Calculated properties

* monoclinic In2GaP2Sb (No. 8): DFT-r2SCAN (remark: doubtful) directional harmonic mean hole mass ⟨1/m_h*⟩⁻¹ 0.090 m_0
* tetragonal BaCaZn (No. 129): r2SCAN+SOC electronic density of states near the Fermi level (within about 0.2 eV) 0.913 states/eV per atom
* K2TaSnO6 (Fm-3m), In substituting for Sn, 1 in 4: OFR2 (remark: doubtful: it includes the strain energy of another functional's geometry) ΔE_sub 2.3 eV
* rhombohedral RbTlC2O6 (No. 148), neutral V_Tl defect, 40 atoms/cell: DFT-r2SCAN average nearest-neighbor outward relaxation at the defect site 0.214 Å, largest displacement of a host atom 0.259 Å
* monoclinic Co3OsGa (No. 8): DFT-PBEsol magnetic moment 0.1 μB per atom
* β-Nb2C (11-20) (No. 162), d_slab = 8.1 Å: PET-MAD-S 1.6 (machine-learned potential) surface energy 3.2 J/m²
* orthorhombic LaMnO3 (No. 62): DFT-r2SCAN maximum local spin moment 3.560 Bohr magnetons; vs lab value: ordered moment = 3.7 μB (for Mn)
* delafossite CuInO2 (No. 166), Nb_In defect, substitution level 1/7: AM05 net μ_spin per cell 0.000 Bohr magnetons, maximum local spin moment 0.000 Bohr magnetons
* Co7Ge2Si2 (P-6m2), neutral Ge interstitial, 33-atom cell: DFT-r2SCAN (remark: doubtful) net μ_spin per cell 17.12 Bohr magnetons
* monoclinic InBiS2 (No. 8): RS-DDH theoretical energy gap 1.0 eV
* tetragonal ordered LaNiGe0.5Si0.5 (No. 99), neutral Ge_Si defect, 24 atoms/cell: DFT (LDA) electronic density of states near the Fermi level (within about 0.4 eV) 0.823 states/eV per atom
* tetragonal Mg3ZrIr4 (No. 123), Pt_Ir defect, substitution level 1/16: DFT-PBEsol electronic density of states near the Fermi level (within about 0.4 eV) 0.366 states/eV per atom